Formula, Space group, System, Functional, Remark, Result
polar orthorhombic (space group No. 29) ZrO2 co-substituted with Y (12.5% of cation sites) and Ti (6.25% of cation sites) plus compensating O-site vacancies (3.12% of O sites), -, "σ = 0, single SQS configuration, Zr26Y4Ti2O62", DFT-PBEsol, the polar phase is strongly distorted, "orientationally averaged static dielectric constant, clamped cell 28.6; static k value along the long a-axis at fixed strain 23.5; εb at fixed strain (static) 29.7; static k value along the polar c axis at fixed strain 32.7"
bare Cu(111), -, "RuO4 adsorbed on a full inhibitor layer of acetylacetone (enol) (bound by Hacac → C5H7O2* + ½ H2; 2.7 per nm²), less one molecule per cell,, 1.48 nm² cell", rev-vdW-DF2//r2SCAN+rVV10, "not checked against measurements; the inhibitors move aside, over an unknown barrier", molecular adsorption energy (negative if bound) -2.96 eV
amorphous SiBCN with 8% H (modelled as Si28B24N54C8H10), -, "one H2 molecule, at one cell's lowest site, centred 2.39 Å from the nearest atom of the undisturbed glass, closest contact H to H 2.31 Å", PBE0-D3(BJ) on r2SCAN+rVV10 geometries, "not checked against measurements; the glass is a bond-switching model; for the intact gas, which may also react with the glass", "dissolution energy (referenced to the free gas, negative if favorable) -0.20 eV"
hexagonal WC, P-6m2, "vacancy-assisted Ag migration, on the C sublattice, in a pair with one C vacancy", DFT-r2SCAN, -, q_Bader(Ag) at the transition state -0.39 e; magnetic moment of Ag at the transition state 0.0 μB; transition-state relaxation volume 16.0 Å³; d_min(Ag-C) at the TS 2.10 Å; d_min(Ag-W) at the TS 2.30 Å
bare (010) β-Ga2O3, -, "surface O atom (bonded to Ga, and to Hf of the adsorbate; 0.8 Å above the adsorbate-free surface's top heavy atom) beside the adsorbed product of the step HfCl4 → HfCl3* + Cl*, coverage = 0.73/nm2", r2SCAN ΔSCF on r2SCAN+rVV10 geometries, "its lab check passed, but had no case like this; the surface is metastable, as it has a lower form; the product may have lower forms", "O 1s XPS binding energy referred to the vacuum level of the surface before adsorption and calibrated to a single measured peak 536.40 eV; ΔEB(O 1s) relative to the substrate line 0.06 eV; O 1s XPS shift due to initial-state effects, measured from the substrate's own peak 0.10 eV; O 1s final-state shift vs. the substrate line -0.04 eV"
RuO3* → RuO2* + O* on Ru(0001) precovered with 15.7 Si/nm², -, 1.02 nm² of surface per periodic cell, rev-vdW-DF2, "this method missed its lab check on clean surfaces' barriers; the barrier may be far too high, as the path may not begin at the reactant's lowest pose; the layer is metastable; only an estimate, as no saddle converged", "reverse activation barrier from the separately adsorbed products 1.44 eV; ETS relative to the gas-phase reactant -5.54 eV; change in apparent activation energy relative to the clean surface, both measured from the gas phase -0.96 eV"
PCl3 adsorbed on bare NiAl(110), -, "coverage 1.08 per nm², reacted: split into P (on Al and Ni) and 3 × Cl (on Al and Ni), 3 P-Cl bonds opened", vdW-DF2, the same calculation in r2SCAN+rVV10 missed its lab check; other products may be lower, "reactive chemisorption energy, gas-phase reference (negative = exothermic) -3.02 eV"
bcc W(110)/bcc Ta(110) (7 ML)/bcc W(110) trilayer, -, "layers bottom-up, max. strain 2.7%, close-packed directions parallel", r2SCAN + Landauer transport, this method missed its lab check on sharp joins of pure metals; an idealized interface, Sharvin-corrected specific resistance 1.20 fΩ m²; mean probability of electron backscattering at the interface 49.0 %; area-normalized Landauer conductance 0.4070 ×10¹⁵ S/m²
H loss from (CH3)3CNH2* to give (CH3)3CNH* and H* on the N-terminated (10-11) facet of epsilon-TaN, -, -, rev-vdW-DF2, not checked against measurements, ΔEr (each adsorbed species calculated separately) -1.09 eV
P6_3mc GaN, -, "stress-free, single domain", r2SCAN+rVV10, -, elastic stiffness C11 365 GPa; elastic stiffness C12 137 GPa; elastic stiffness C13 98 GPa; elastic stiffness C33 404 GPa; elastic stiffness C44 97 GPa
process BaCl(g) + e⁻ → Ba(g) + Cl⁺(g) + 2e⁻, -, -, B2GP-PLYP-D3(BJ)//ωB97X-D3(BJ), not checked against measurements, thermodynamic threshold energy at 0 K 17.56 eV
zinc blende GaN with Li on 8.33% of the cation sites and Nb on 8.33% of the cation sites, -, "stress-free, one quasi-random Ga40Li4Nb4N48 cell", r2SCAN+rVV10, not checked against measurements, a-axis lattice constant 4.522 Å
wurtzite-type GaN with gadolinium substituted on 33.3% of the cation sites, -, "(0001) thin film under +1% biaxial strain, one quasirandom Ga32Gd16N48 supercell, monodomain state", r2SCAN+rVV10, -, clamped-ion term e33^(0) -0.82 C/m²; relaxed-ion minus clamped-ion piezoelectric constant e33 2.59 C/m²; clamped-ion elastic constant C33 328 GPa
unsupported 8-cation-layer ZrO2 (-101) slab cleaved from the monoclinic P21/c phase, -, "equilibrium in-plane lattice, per-area values based on the as-cut area, adsorbate-free", r2SCAN+rVV10, not checked against measurements, lower principal in-plane strain from the bulk's lattice (positive if tensile) -1.32 %; higher principal in-plane strain from the bulk's lattice (positive if tensile) 1.86 %; energy gained by relaxing the in-plane lattice 12.1 meV per cation
monoclinic Os4Al13, C2/m, "crystal structure from r²SCAN, cell edges b, c, a in order of increasing length", r2SCAN + Boltzmann transport with a constant relaxation time, this method missed its lab check on Hall coefficients for a constant mean free path; so anisotropic that a polycrystal's value can lie far from the mean, direction-averaged ordinary low-field Hall coefficient RH at 295 K (negative for electrons) 8.42 ×10⁻¹⁰ m³/C
"Mo(110) + 0.5 ML O (2×1, 3-fold hollow) + 3.6 Cl(ads) per nm²", -, "removal of one surface atom as Mo(g), simulation cell with a 1.12 nm² cross-section parallel to the surface", rev-vdW-DF2//r2SCAN+rVV10, "not checked against measurements; a rebuilt layer, which a real surface needn't reach; an upper bound", "lowest removal energy found among the sites, with any ligands supplied by the surface 7.41 eV"
"Cu_Sc in Al3Sc(111) (Al/Sc-terminated, site depth 0.2 Å)", -, -, r2SCAN+rVV10 on rescaled rev-vdW-DF2 geometries, the same calculation in rev-vdW-DF2 missed its lab check on pure metals, energy to replace one scandium atom with copper using the elemental solids as reservoirs 2.19 eV; segregation energy relative to the equivalent site 4.9 Å below the surface (negative if this site is favored) -0.61 eV
elementary step SiCl2N(CH3)2* + * → SiClN(CH3)2* + Cl* on Mo3Si(110) with Si termination, -, -, RPBE//rev-vdW-DF2, -, "ETS − EIS, with the adsorbed reactant as initial state 0.41 eV"
amorphous InGaZnO4 generated with a cooling rate of 3 K/ps, -, "Ga atom (bonded to 5 O; 3.36 Å from the defect) at an O vacancy holding one H (charge +1; as H on metal; the missing O was bonded to 3 In; nearest metals In at 2.1 Å, In at 2.1 Å, In at 2.2 Å, Zn at 2.9 Å and Ga at 3.4 Å)", HSE06 on r2SCAN geometries, such values missed their lab check; a learned potential made the glass, nuclear quadrupole coupling constant C_Q of ⁷¹Ga -22.1 MHz
4H-SiC, P63mc, "Pt migration by the interstitial mechanism, path: the lowest for long-range travel within one plane, charge +2", DFT-HSE06, a rival form or path lies close; not checked against measurements, "activation volume for migration (positive when the barrier increases with pressure) -0.2 Å³; strain derivative of the migration barrier for biaxial strain in the (001) plane (tensile positive) 90 meV/%; lower limit over orientations of the slope of hopping barrier versus tensile strain, uniaxial loading along [100] -14 meV/%; largest (most positive) strain coefficient of the migration energy among orientations, under uniaxial tension along [100] 135 meV/%"
SiO2(101) (α-cristobalite) with a surface hydroxyl density of 4.9 nm⁻² in the form of single silanols, -, "etch step (*O)3Si(CH3) + F(g) → (*O)3Si(CH2•) + HF(g) (F• taking H), simulation cell with a 1.63 nm² cross-section parallel to the surface", ωB97M-V//r2SCAN+rVV10 with a CCSD(T) cluster correction, not checked against measurements, "energy of the separated products relative to the separated reactants -1.37 eV; ΔE_rxn (separated reactants → adsorbed products, before desorption) -1.88 eV; energy change on desorption of the gaseous product 0.51 eV"
polar orthorhombic (Pca21) HfO2 with Ca on 3.12% of the cation sites and compensating vacancies on 1.56% of the O sites, -, "(111) film at +2% biaxial strain, one quasi-random Hf31CaO63 cell, uniform polarization reversal through the tetragonal structure", DFT-r2SCAN, "the same calculation in r2SCAN+rVV10 missed its lab check; the tetragonal structure is no minimum here, so the path may pass by others; real films switch at far lower fields", "intrinsic coercive field from the maximum slope of the switching path, forward 12.1 MV/cm; intrinsic coercive field from the maximum slope of the switching path, backward 7.8 MV/cm"
gas-phase ligand exchange between Rh(CH2CHCH2)3 and BCl3 to form Rh(CH2CHCH2)2Cl and BCl2CH2CHCH2, -, -, ωB97X-D3(BJ), -, "singlet TS entropy with respect to the isolated reactants (step 1 of 2, 298 K, 1 bar) -188.2 J/(mol K); ZPE(TS) − ΣZPE(separated reactants) for step 1 of 2 on the singlet path 5.4 kJ/mol"
gas-phase reaction Te(OEt)2 + H2O → Te(OH)(OEt) + EtOH, -, -, ωB97M-V//PBE0-D3(BJ), not checked against measurements; the barrier from the reactants' complex may be much higher, "ΔH^‡ at 298 K for one step, referenced to isolated reactants 54.9 kJ/mol; one-step Gibbs free energy barrier at 298 K and 1 bar relative to the separated reactants 100 kJ/mol; one-step Gibbs free energy barrier at 500 K and 1 bar relative to the separated reactants 132 kJ/mol; one-step Gibbs free energy barrier at 700 K and 1 bar relative to the separated reactants 163 kJ/mol"
hexagonal MoP, P-6m2, "freestanding 0.8 nm (0001) film, 5 atomic layers thick, Mo-terminated top and bottom, top side covered with 5.5 ordered H adatoms per nm², current in the [1-100] direction at 300 K", PBEsol + non-self-consistent spin-orbit coupling on rescaled r2SCAN geometries, not checked against measurements; functionals differ widely on its moments, ballistic conductance per unit width for a Fermi level shift of -0.2 eV 8.07 G₀/nm; ballistic conductance per unit width for a Fermi level shift of -0.1 eV 8.53 G₀/nm; ballistic conductance per unit width for a Fermi level shift of +0.1 eV 6.70 G₀/nm; ballistic conductance per unit width for a Fermi level shift of +0.2 eV 6.11 G₀/nm
monoclinic HfO2, P21/c, "B on Hf's site, charge -1, C1 symmetry", DFT-r2SCAN, -, average distance between the defect B atom and 3 neighboring O atoms 1.381 Å; net integrated spin magnetization 0 μB
monoclinic HfO2(010) between Pt(111) electrodes, -, Hf atom (bonded to 5 O at 1.96 to 2.69 Å and 1 Pt at 2.62 Å; 2.5 Å into the monoclinic HfO2(010) from the electrode's outer plane) in a stack, PBEsol ΔSCF on r2SCAN geometries, atoms' shifts narrowly missed their lab check; one small model of the interface; the shift's zero is unsure by a few tenths of an eV; the frozen core made Hf's shifts 21% too large in test molecules, Hf 4f XPS chemical shift referenced to the average binding energy of sites 3 to 5.5 Å from the metal in monoclinic HfO2(010) -0.64 eV; Hf 4f initial-state shift with respect to the average binding energy in monoclinic HfO2(010) at 3–5.5 Å from the metal -0.18 eV; final-state component of ΔEB(Hf 4f) relative to the average over sites 3–5.5 Å from the metal in monoclinic HfO2(010) -0.46 eV
clean (001) surface of GaAs in the c(4×4)α reconstruction, -, "reaction GaCH3(g) → GaCH3* (adsorption of a growth species), cell cross-section 1.28 nm² parallel to the surface", RPBE//r2SCAN+rVV10, not checked against measurements; a bond of the slab itself opens, energy of adsorption (negative when energetically favourable) -1.48 eV
gaseous BH2(SiMe3), -, name: (trimethylsilyl)borane, ωB97M-V without VV10//ωB97X-D3(BJ), -, molecular dipole moment 0.49 D
the gas-phase dissociative ionization e⁻ + TaEtCl3 → TaEtCl2⁺ (rearranged) + Cl + 2 e⁻, -, -, r2SCAN-D4//ωB97X-D3(BJ), not checked against measurements, thermodynamic threshold energy at 0 K 11.28 eV
germanium (space group Fd-3m) substitutionally doped with tin to 6.8×10²⁰ atoms/cm³ (1.56 atomic percent), -, "periodically doped with neutral impurities, r2SCAN cell parameters from before doping, excluding SOC, CB edge read at the L point", DFT-r2SCAN, not checked against measurements, impurity potential seen by electrons 0.02 eV from EC at a crystal momentum transfer of 0.96 Å⁻¹ (rms matrix element × V_cell) 59 eV Å³
gas-phase dissociative ionization e⁻ + MoCpMe(CO)3 → MoCp(CO)3 + CH3⁺ + 2 e⁻, -, -, PBE0-D3(BJ)//ωB97X-D3(BJ), not checked against measurements, thermodynamic threshold energy at 0 K 11.85 eV